Q: What does MACE-MPA-0 (machine-learned potential) give for Ta2Nb5Co6 (R-3m)?
A: The C44 is 56.53 GPa, the polycrystalline Poisson's ratio ν (Hill average) is 0.342, the polycrystalline longitudinal elastic wave velocity vl is 5.409 km/s, the vt (polycrystal) is 2.653 km/s and the Debye temperature from elastic constants is 364.2 K.

Q: What does SevenNet-l3i5 (machine-learned potential) give for Ti4IrCu (P4/mmm)?
A: The C44 is 56.29 GPa, the polycrystalline Poisson's ratio ν (Hill average) is 0.374, the polycrystalline longitudinal elastic wave velocity vl is 4.940 km/s, the vt (polycrystal) is 2.213 km/s and the Debye temperature from elastic constants is 296.6 K.

Q: What does EAM (force field) give for AgCu7 (I4/mmm)?
A: The C44 is 71.64 GPa, the polycrystalline Poisson's ratio ν (Hill average) is 0.353, the polycrystalline longitudinal elastic wave velocity vl is 4.728 km/s, the vt (polycrystal) is 2.253 km/s and the Debye temperature from elastic constants is 324.7 K.

Task: estimate the DFT (PBEsol) result for Pb2SnS2Se (P-3m1).
Answer: C44 50.46 GPa, polycrystalline Poisson's ratio ν (Hill average) 0.264, polycrystalline longitudinal elastic wave velocity vl 3.727 km/s, vt (polycrystal) 2.110 km/s and Debye temperature from elastic constants 236.2 K

Task: estimate the PET-MAD-S 1.6 (machine-learned potential) result for B4As3P (P6_3mc).
Answer: C44 107.3 GPa, maximum zone-centre phonon frequency ω_max of the modelled cell 759.9 cm^-1, mixing enthalpy with respect to P63mc BP and P63mc BAs 11.42 meV/atom, polycrystalline Poisson's ratio ν (Hill average) 0.148, HV (empirical estimate) 19.36 GPa and polycrystalline longitudinal elastic wave velocity vl 8.116 km/s

Task: estimate the MACE-MPA-0 (machine-learned potential) result for Mg6AgAl (I4/mmm).
Answer: C44 25.44 GPa, polycrystalline Poisson's ratio ν (Hill average) 0.317, polycrystalline longitudinal elastic wave velocity vl 4.867 km/s, vt (polycrystal) 2.520 km/s and Debye temperature from elastic constants 304.6 K

Q: What does PET-OMat-S (machine-learned potential) give for PdSnSe2 (R-3m)?
A: The C44 is 40.58 GPa, the polycrystalline Poisson's ratio ν (Hill average) is 0.330, the polycrystalline longitudinal elastic wave velocity vl is 3.700 km/s, the vt (polycrystal) is 1.863 km/s and the Debye temperature from elastic constants is 221.8 K.

Task: estimate the PET-OMat-S (machine-learned potential) result for Ir3Co4Pt (P4mm).
Answer: C44 150.5 GPa, polycrystalline Poisson's ratio ν (Hill average) 0.276, polycrystalline longitudinal elastic wave velocity vl 4.892 km/s, vt (polycrystal) 2.722 km/s and Debye temperature from elastic constants 384.9 K

Q: What does PET-MAD-S 1.6 (machine-learned potential) give for ordered In0.5Ga1.5NAs (R3m)?
A: The C44 is 39.14 GPa, the polycrystalline Poisson's ratio ν (Hill average) is 0.319, the HV (empirical estimate) is 5.379 GPa, the polycrystalline longitudinal elastic wave velocity vl is 4.779 km/s, the vt (polycrystal) is 2.463 km/s and the Debye temperature from elastic constants is 314.8 K.

Q: What does DFT (PBEsol) give for ordered Cd0.6Zn0.4S0.4Te0.6 (R3m)?
A: The C44 is 14.73 GPa, the polycrystalline Poisson's ratio ν (Hill average) is 0.347, the polycrystalline longitudinal elastic wave velocity vl is 3.622 km/s, the vt (polycrystal) is 1.752 km/s and the Debye temperature from elastic constants is 193.7 K.

Task: estimate the EAM (force field) result for Pd4Cu (Fmmm).
Answer: C44 73.22 GPa, polycrystalline Poisson's ratio ν (Hill average) 0.376, polycrystalline longitudinal elastic wave velocity vl 4.600 km/s, vt (polycrystal) 2.054 km/s and Debye temperature from elastic constants 284.6 K

Task: estimate the PET-OMat-S (machine-learned potential) result for SrBeSbH (P3m1).
Answer: C44 36.61 GPa, polycrystalline Poisson's ratio ν (Hill average) 0.203, polycrystalline longitudinal elastic wave velocity vl 4.567 km/s, vt (polycrystal) 2.787 km/s and Debye temperature from elastic constants 342.0 K

Q: What does r2SCAN meta-GGA give for Nb2RhAl3 (P6_3/mmc)?
A: The C44 is 107.4 GPa, the polycrystalline Poisson's ratio ν (Hill average) is 0.256, the polycrystalline longitudinal elastic wave velocity vl is 6.850 km/s, the vt (polycrystal) is 3.924 km/s and the Debye temperature from elastic constants is 521.5 K.

Task: estimate the PET-OMat-S (machine-learned potential) result for Y3AgAl3Ge2 (P-62m).
Answer: C44 62.50 GPa, polycrystalline Poisson's ratio ν (Hill average) 0.277, polycrystalline longitudinal elastic wave velocity vl 4.986 km/s, vt (polycrystal) 2.768 km/s and Debye temperature from elastic constants 335.1 K

Task: estimate the PET-MAD-S 1.6 (machine-learned potential) result for Ra2AsI (R-3m).
Answer: C44 7.20 GPa, polycrystalline Poisson's ratio ν (Hill average) 0.319, polycrystalline longitudinal elastic wave velocity vl 2.312 km/s, vt (polycrystal) 1.192 km/s and Debye temperature from elastic constants 110.0 K

Q: What does MACE-MPA-0 (machine-learned potential) give for Ru4Rh3Ni (P-6m2)?
A: The C44 is 125.1 GPa, the polycrystalline Poisson's ratio ν (Hill average) is 0.277, the polycrystalline longitudinal elastic wave velocity vl is 6.589 km/s, the vt (polycrystal) is 3.658 km/s and the Debye temperature from elastic constants is 507.5 K.

Task: estimate the PET-OMAD-S (machine-learned potential) result for SrY4Se5 (R-3m).
Answer: C44 58.34 GPa and polycrystalline Poisson's ratio ν (Hill average) 0.316

Q: What does DFT (PBEsol) give for Ba2RuAlO6 (Fm-3m) (remark: not the ground state)?
A: The C44 is 124.1 GPa, the maximum site-projected spin moment is 1.459 Bohr magnetons, the polycrystalline Poisson's ratio ν (Hill average) is 0.256, the polycrystalline longitudinal elastic wave velocity vl is 6.675 km/s, the vt (polycrystal) is 3.822 km/s and the Debye temperature from elastic constants is 550.8 K.

Task: estimate the PET-OMat-S (machine-learned potential) result for LaNiGe (P6_3/mmc).
Answer: C44 29.33 GPa, polycrystalline Poisson's ratio ν (Hill average) 0.368, polycrystalline longitudinal elastic wave velocity vl 4.040 km/s, vt (polycrystal) 1.847 km/s and Debye temperature from elastic constants 223.5 K

Q: What does r2SCAN meta-GGA give for SbAlO3 (R3m)?
A: The C44 is 37.65 GPa, the polycrystalline Poisson's ratio ν (Hill average) is 0.296, the polycrystalline longitudinal elastic wave velocity vl is 5.778 km/s, the vt (polycrystal) is 3.109 km/s and the Debye temperature from elastic constants is 460.0 K.

Q: What does DFT (PBEsol) give for HfAuCuIn (F-43m)?
A: The C44 is 65.29 GPa, the polycrystalline Poisson's ratio ν (Hill average) is 0.385, the polycrystalline longitudinal elastic wave velocity vl is 3.796 km/s, the vt (polycrystal) is 1.644 km/s and the Debye temperature from elastic constants is 213.4 K.

Task: estimate the SevenNet-l3i5 (machine-learned potential) result for MnFeCo2 (I-4m2).
Answer: C44 188.7 GPa and polycrystalline Poisson's ratio ν (Hill average) 0.265

Q: What does PET-OMAD-S (machine-learned potential) give for CaAuAs (P6_3mc)?
A: The C44 is 25.45 GPa, the polycrystalline Poisson's ratio ν (Hill average) is 0.284, the polycrystalline longitudinal elastic wave velocity vl is 3.645 km/s, the vt (polycrystal) is 2.003 km/s and the Debye temperature from elastic constants is 238.1 K.

Q: What does PET-OMat-S (machine-learned potential) give for TaNb4Si3 (I4/mcm)?
A: The C44 is 71.80 GPa, the polycrystalline Poisson's ratio ν (Hill average) is 0.278, the polycrystalline longitudinal elastic wave velocity vl is 6.216 km/s, the vt (polycrystal) is 3.448 km/s and the Debye temperature from elastic constants is 451.5 K.